Task: estimate the BLYP result for a (111) slab of cubic Ag₂O in Pn3̄m (10.9 Å film).
Answer: ionisation energy 4.79 eV

Q: What does DFT-PBE give for a (112̄0) slab of Li₃Sb in P6₃/mmc (9.1 Å film)?
A: The ionisation energy is 3.77 eV.
In experiments on Li3Sb (α, Na3As type, P63/mmc), the ionisation energy is 3.9 eV (photoemissive threshold).

Task: estimate the WC result for the (11-20) surface of MgHgSe2 in P3m1 (6.4 Å film).
Answer: ionisation energy 5.82 eV

Task: estimate the r²SCAN+D3(BJ) result for a two-dimensional (2D) nanosheet of 1T-SnSSe (1 layer) (remark: doubtful).
Answer: ionisation energy 6.60 eV